First-principles data

When Ti(CH3NCH2)(N(CH3)2)Cl2 adsorbed on Al-terminated γ-TiAl(110) is calculated with optB88-vdW//rev-vdW-DF2 (remark: the same calculation in rev-vdW-DF2 missed its lab check), the reaction energy of formation from solid titanium and the gases CH$_{4}$, NH$_{3}$, HCl and H$_{2}$ is -2.06 eV.
We ran scalar-relativistic r²SCAN on the iron–hafnium neutral-atom pair in isolation (energetically lowest electronic state obtained) and found that its energy gap between the two lowest electronic configurations found at 0.3 Å is 0.64 eV, its energy gap between the two lowest electronic configurations found at 0.35 Å is 0.78 eV, its energy gap between the two lowest electronic configurations found at 0.4 Å is 0.56 eV, its energy gap between the two lowest electronic configurations found at 0.45 Å is 0.05 eV, its energy gap between the two lowest electronic configurations found at 0.5 Å is 0.16 eV and its energy gap between the two lowest electronic configurations found at 0.6 Å is 0.09 eV.
When a surface Ir atom (bonded to H and 9 Ir; level with the adsorbate-free surface's top heavy atom; one of 2 alike) beside reacted SiHMe3 (split into C3H9Si (on Ir) and H (on Ir)) on bare Ir(111) (coverage 0.98 per nm²) is calculated with PBEsol ΔSCF on r²SCAN+rVV10 geometries (remark: its lab check passed, but had no case like this; other products may be lower), the Ir 4f7/2 XPS peak position on a Fermi-referenced binding-energy scale calibrated with one measured line is 60.33 eV and the Ir 4f7/2 binding energy shift relative to the substrate peak is -0.48 eV.
When m-phase Hf$_{0.5}$Zr$_{0.5}$O$_{2}$ (P21/c) with a germanium content of 6.25% of all cations (0% biaxial strain relative to the polar phase's (111) plane, lowest-energy orientation for this phase, one Hf$_{15}$Zr$_{15}$Ge$_{2}$O$_{64}$ SQS cell) is calculated with HSE06 on r²SCAN+rVV10 geometries (remark: not checked against measurements; the monoclinic phase is strongly distorted), the total energy difference with respect to the Pca2_1 ferroelectric film is -10.4 meV per formula unit.
When aluminum-vacancy-assisted migration of aluminum-site lanthanum in wurtzite AlN (space group #186) (path: the lowest for long-range travel within one plane, charge -3) is calculated with DFT (r2SCAN) (remark: not checked against measurements), the migration energy is 3.34 eV, the migration volume ΔV$_{m}$ = ∂E$_{m}$/∂P is 1.7 Å^3, the strain derivative of the migration barrier for biaxial strain in the (001) plane (tensile positive) is 97 meV/%, the lower limit over orientations of the slope of hopping barrier versus tensile strain, uniaxial loading along [100] is -28 meV/% and the maximum strain derivative of the migration barrier over orientations, uniaxial stress along [100] (tensile strain positive) is 77 meV/%.
We ran ωB97M-V//ωB97X-D3(BJ) on the oxidative addition reaction Ni(CO)$_{3}$ + H$_{2}$ → NiH$_{2}$(CO)$_{3}$ in the gas phase (remark: this method missed its lab check on transition metals' reaction enthalpies; a species has a lower, rearranged form; the path may end in a higher isomer of the product) and found that its heat of reaction ΔH at 298 K is 57.7 kJ mol⁻¹, its Gibbs free energy of reaction at 100 °C and 1 bar is 104.3 kJ mol⁻¹, its Gibbs free energy of reaction at 200 °C and 1 bar is 117.0 kJ mol⁻¹, its Gibbs free energy of reaction at 300 °C and 1 bar is 129.7 kJ mol⁻¹ and its Gibbs free energy of reaction at 400 °C and 1 bar is 142.5 kJ mol⁻¹.
We ran PBEsol on r²SCAN+rVV10 geometries on a short-circuited Pt(001)/BaTiO$_{3}$(001)/Pt(001) capacitor with a tetragonal P4mm film (9 cation planes thick, ending in BaO, fcc Pt strained to fit the film, abrupt single-domain model) (remark: not checked against measurements; the film is so thin that its interfaces distort its middle) and found that its out-of-plane internal field E$_{int}$ in the film (positive if parallel to the polarization) is 1.4 MV/cm.
When a surface O atom (bonded to H and Si, and to Ga of the adsorbate; donating an H bond to O; 0.1 Å below the adsorbate-free surface's top heavy atom) beside intact adsorbed GaCl3 on am-SiO$_{2}$ with a surface OH concentration of 4.1 per nm² (coverage = 0.69/nm2) is calculated with r²SCAN on r²SCAN+rVV10 geometries (remark: one small patch, and a learned potential made the glass; the surface is metastable, as it has a lower form), the ground-state Bader charge of O is -1.49 e and the q$_{Bader}$(O) with the core hole (hole charge included) is -0.88 e.
When the protolytic elimination of H$_{2}$ from SiH$_{2}$Cl$_{2}$ + (CH$_{3}$)$_{3}$CNH$_{2}$ to form SiHCl$_{2}$NHC(CH$_{3}$)$_{3}$ in the gas phase is calculated with ωB97M-V//ωB97X-D3(BJ), the transmission coefficient κ (Eckart tunneling, highest TS, 100 °C) is 7.3, the transmission coefficient κ (Eckart tunneling, highest TS, 200 °C) is 2.9, the transmission coefficient κ (Eckart tunneling, highest TS, 300 °C) is 2 and the transmission coefficient κ (Eckart tunneling, highest TS, 400 °C) is 1.6.
We ran HSE06 on r²SCAN geometries on the coherent twin boundary on (111) in GaP (space group F-43m) (a rotation twin, under 2% compressive biaxial strain in the plane, repeated every 35 Å) (remark: not checked against measurements; a shift away from the gap comes only from the repetition) and found that its calculated band gap reduction is -0.027 eV, its valence-band offset relative to the perfect crystal (positive when the edge is higher) is 0.013 eV and its E$_{CBM}$ − E$_{CBM}$(perfect crystal) is 0.040 eV.
When a free-standing (0001) nanofilm (thickness 0.48 nm) of molybdenum phosphide (MoP) (space group #187) (thickness 3 atomic layers, two Mo-terminated surfaces, T = 300 K, I ∥ [11$\bar{2}$0]) is calculated with RPBE on rescaled r²SCAN geometries (remark: not checked against measurements), the ballistic electrical conductance per unit transverse length is 7.58 G₀/nm, the specific ballistic conductance G$_{b}$/A is 1.22 ×10¹⁵ S/m², the ballistic conductance per unit area relative to bulk is 2.03 and the bulk-normalized conductivity (CRTA, same τ as bulk) is 1.59.
We ran HSE06 + Boltzmann transport with a constant mean free path on LiZrSe2 (space group P-3m1) (r2SCAN structure) (remark: not checked against measurements; the lattice has imaginary phonons at 295 K in one or more functionals) and found that its transverse orbital magnetoresistance Δρ/ρ at Bλ = 100 T nm (averaged over three axes) is 0.27 %, its transverse orbital magnetoresistance Δρ/ρ at Bλ = 1000 T nm (averaged over three axes) is 17 %, its longitudinal Lorentz-force magnetoresistance Δρ/ρ$_{0}$ (three-axis mean, B × mean free path = 100 T nm) is 0.11 % and its longitudinal Lorentz-force magnetoresistance Δρ/ρ$_{0}$ (three-axis mean, B × mean free path = 1000 T nm) is 8.8 %.
We ran detailed balance with unit sticking on optB88-vdW//rev-vdW-DF2 on AlH2(Me-amd) adsorbed on Al-terminated RuAl(100) (Me-amd: N,N'-dimethylacetamidinate) (remark: the same calculation in rev-vdW-DF2 missed its lab check on binding energies) and found that its base-10 logarithm of the desorption rate constant in s⁻¹ at 200 °C is -5.6, its base-10 logarithm of the desorption rate constant in s⁻¹ at 300 °C is -1.1 and its base-10 logarithm of the desorption rate constant in s⁻¹ at 400 °C is 2.0.
We ran DFT (r2SCAN) on Pca2₁ Hf$_{0.25}$Zr$_{0.75}$O$_{2}$ with an uncompensated oxygen-vacancy concentration of 6.25% of the O sublattice (cell relaxed to zero stress, single Zr$_{24}$Hf$_{8}$O$_{60}$ SQS, all units switched together through Pbcm, oxygen penetrating the cation planes) (remark: not checked against measurements) and found that its ferroelectric switching barrier is 124.1 meV per formula unit, its ΔE between final and initial polarization states, E$_{final}$ − E$_{initial}$, with dopants kept on their original sites is 12.8 meV per formula unit and its ½ΔP on switching, c-axis component is 64.9 μC/cm².
We ran r²SCAN-D4//ωB97X-D3(BJ) on gaseous Si(NiPr2)⁻ (triplet, anion of: (diisopropylamido)silicon) (remark: the singlet is spin-contaminated, so the true gap may differ much; a ground state's spin is unsure; more diffuse functions might bind the anion more) and found that its ΔE$_{elec}$(singlet − triplet) is 0.06 eV.
When one impact of a neutral 15 eV Ar atom on Cl-terminated Si(100)-(2×1) (one Cl per dimer atom) (incident along the normal, aimed at a point 0.1 Å from the middle of the widest gap between the top atoms, on a line that passes 1.90 Å from Si 1.2 Å below the top and 0.15 Å from Si 2.5 Å below the top, slab at 0 K, depths below the host's highest atom, negative above it) is calculated with r²SCAN molecular dynamics (remark: one trajectory, not a mean), the instantaneous separation r between the projectile and its nearest neighbour at 1.3 fs is 3.73 Å, the instantaneous separation r between the projectile and its nearest neighbour at 8.9 fs is 3.29 Å, the instantaneous separation r between the projectile and its nearest neighbour at 16.6 fs is 2.94 Å, the instantaneous separation r between the projectile and its nearest neighbour at 24.4 fs is 2.71 Å, the instantaneous separation r between the projectile and its nearest neighbour at 32.3 fs is 2.66 Å and the instantaneous separation r between the projectile and its nearest neighbour at 40.4 fs is 2.80 Å.
We ran r²SCAN on r²SCAN+rVV10 geometries on the reaction Ti-O + H2O → Ti-OH + H-O of one molecule with one Ti-O bond in amorphous TiO2 (at one 2.02 Å bond picked as typical, with the attacked Ti bonded to 6 O, and the leaving O to 3 Ti at angles of 101° and 138° to the bond) (remark: barely checked against measurements; a learned potential made the glass; other bonds change too; probably about 0.2 eV too low, to judge by coupled cluster on molecules; the search is unsure in glasses with a metal; the attacked bond doesn't fully break; a higher saddle may lie on the way) and found that its transition state energy E$_{TS}$ (referenced to the free gas and pristine glass) is 1.69 eV.
When the hydrogen–vacancy complex (H$_{i}$–V$_{Ga}$) in wurtzite GaN (space group #186) (charge 0, spin 1, about Cs symmetry, nucleus: Ga with 4 N at 1.93 to 1.95 Å, 1.93 Å from the atom with the most spin, mean of 2 alike, the higher in isotropic coupling's size of 2 such) is calculated with DD-PBE0 on HSE06 geometries (remark: the isotropic part lacks core polarization), the isotropic hyperfine parameter a(⁶⁹Ga) is -48.5 MHz and the dipolar hyperfine coupling T(⁶⁹Ga) (A∥ = A$_{iso}$ + 2T) is -0.49 MHz.
When a Pca2_1 Hf$_{0.5}$Zr$_{0.5}$O$_{2}$ (100) slab in vacuum (6 cation layers) (polar axis c, Hf and Zr in alternate planes, 1×2 cell, bare, doped with 1 Sr for Hf and 1 O vacancy per 51 Å² cell, dopants in the middle layers) is calculated with PBEsol on r²SCAN+rVV10 geometries (remark: not checked against measurements), the E$_{sol}$ (from rock-salt SrO, releasing m-HfO$_{2}$) is 1.067 eV per Sr.
We ran PW6B95-D3(BJ)//ωB97X-D3(BJ) on the reactant complex of the gas-phase protolysis Ir(C2H4)2Cp + HI → Ir(C2H4)2I + CpH (total electron spin 0) (remark: not checked against measurements) and found that its H − H(separated reactants) at 298 K is -27.6 kJ mol⁻¹.
We ran HISS on an H at an O vacancy site in amorphous In Ga oxide with In and Ga in the atomic ratio 1:1 (remark: a learned potential made the glass; not checked against measurements) and found that its site-to-site standard deviation of the H incorporation energy into the vacancy from H$_{2}$ gas, per H, q = 0 (empty) and q = +1 (filled), E$_{F}$ at the CBM is 0.46 eV and its site-to-site standard deviation of the H incorporation energy into the vacancy from H$_{2}$ gas, per H, q = +2 (empty) and q = +1 (filled), E$_{F}$ at the CBM is 0.58 eV.
We ran r²SCAN+rVV10 on a 3-atom Ir cluster on single-layer hexagonal BN (minimum-energy surface-parallel geometry) and found that its minimum Ir-Ir interatomic distance in the cluster is 2.37 Å, its min. distance to a surface boron atom is 2.21 Å, its Bader net charge on the supported cluster (positive = electron-deficient) is 0.04 e, its total Hirshfeld spin moment of the cluster is 3.0 μ_B and its cluster adhesion energy referenced to the unrelaxed gas-phase cluster in its supported shape (positive means bound) is 1.25 eV.
When interstitial Si in amorphous Ti$_{37}$Al$_{27}$C$_{36}$ (relaxation started from the biggest holes in the network, averaged over sites) is calculated with DFT (r2SCAN) (remark: this method missed its lab check; a learned potential made the glass; single hops understate the barrier to diffusion), the smallest single-jump activation barrier is 1.29 eV and the solution energy at the transition state of the lowest-barrier hop (bulk Si reference) is 1.48 eV.
We ran ωB97M-V/SMD//B3LYP-D4 with 12 explicit outer waters on the reaction of [Ti(OH)$_{4}$(H$_{2}$O)$_{2}$] with C$_{2}$H$_{4}$O$_{2}$ in water to give [Ti(C$_{2}$H$_{3}$O$_{2}$)(OH)$_{3}$(H$_{2}$O)] and 2 H$_{2}$O (ligand, in any protonation state: acetate) (remark: not checked against measurements, and ωB97M-V/SMD's mean absolute error on binding constants is 1.8 log units) and found that its decadic logarithm of K$_{eq}$ at 25 °C is 6.0 and its standard reaction free energy ΔG° at 25 °C is -34.5 kJ mol⁻¹.
When atomic S_ads on the (111) face of Ni (space group #225) (unreconstructed vicinal (332), close-packed B-type steps (triangular microfacet), terrace width 11.3 Å, one S per 7.3 Å of step length, S at a step site bound to 1 step-foot, 2 step-edge and 2 terrace Ni) is calculated with RPBE on rescaled PBEsol geometries, the magnetic moment on the S atom is 0.0 μ_B.
We ran PBEsol on HSE06 geometries on lanthanum at the hafnium position (La$_{Hf}$) in ordered Hf$_{0.5}$Zr$_{0.5}$O$_{2}$ (space group #7) (polar orthorhombic phase, Hf and Zr in alternate (001) planes, charge +2, spin 3/2, about C1 symmetry, nucleus: Zr with 7 O at 2.03 to 2.28 Å, 7.65 Å from the atom with the most spin) (remark: a lower, rearranged state exists; the defect's images may have set the spin's place; the isotropic part is numerically unsure by about 3 MHz; the isotropic part lacks core polarization) and found that its isotropic component of the ⁹¹Zr hyperfine tensor is -2.80 MHz.
When hafnium at the yttrium position (Hf$_{Y}$) in yttrium aluminum garnet (Y$_{3}$Al$_{5}$O$_{12}$) is calculated with DD-RSH-CAM (remark: a lower state may be missing; this method missed its lab check on levels), the luminescence band width at 300 K for capture of a hole by the defect with charge 0 is 0.71 eV.
When HfCl4 adsorbed on a full inhibitor layer of HCOOH (bound by HCOOH → CHO2* + ½ H2; 7.6 per nm²) on bare Ru(0001) (1.57 nm² cell, gas at 10 Pa) is calculated with transition-state theory on r²SCAN+rVV10 (remark: not checked against measurements; with estimated vibrations), the base-10 logarithm of the equilibrium fractional coverage of the intact adsorbate at 250 °C, without reactions is -2.9.
When polar orthorhombic (Pca21) ZrO$_{2}$ with Ge on 6.25% of the cation sites ((001) film biaxially strained by -1%, one Zr$_{30}$Ge$_{2}$O$_{64}$ SQS, P reversal in 32 f.u., lowest path found, path unconstrained) is calculated with DFT (r2SCAN) (remark: not checked against measurements; the path passes a structure below both polar states), the ferroelectric switching barrier is 6.4 meV per formula unit.
We ran r²SCAN+rVV10 on the (11$\bar{2}$0)-plane 180° domain wall of wz-Al$_{0.833}$Lu$_{0.167}$N (inversion domain boundary of armchair type, one random atomic arrangement on 240 sites, no configurational averaging) and found that its cell length a (monodomain) is 3.207 Å and its single-domain lattice parameter c is 5.049 Å.
We ran DFT (LDA) on Lu-doped rocksalt AlN with 41.7% of the cation sites substituted (no applied stress, one SQS realization with cell contents Al$_{28}$Lu$_{20}$N$_{48}$) (remark: the same calculation in HSE06 missed its lab check) and found that its calculated band gap E$_{g}$ (counting any defect levels) is 0.9 eV.
When an In atom (bonded to 4 O; 3.50 Å from the defect) at interstitial H (charge -1; as H on metal; nearest metals In at 1.9 Å, In at 1.9 Å, In at 2.9 Å, Zn at 3.3 Å and Ga at 3.4 Å) in amorphous In-Ga-Zn oxide (In:Ga:Zn = 2:1:1) is calculated with LAK on r²SCAN geometries (remark: such values missed their lab check, which had only other elements; a learned potential made the glass; usually not the lowest form at this charge), the nuclear quadrupole interaction constant C_Q(¹¹⁵In) is -309 MHz.